DFT results

Crystal & Space group & Method & Absorption of a small sphere in water (400 to 700 nm) [μm²/μm³] & Absorption of a small sphere in water (700 to 1350 nm) [μm²/μm³] \\
\hline
Ca$_2$Pt$_4$CuP$_3$ (calcium platinum copper phosphide) & P$\bar{4}$m2 & r2SCAN & 20 & 8.0 \\
Ba$_2$MgAg$_7$ intermetallic & P$\bar{4}$m2 & r2SCAN & 34 & 4.7 \\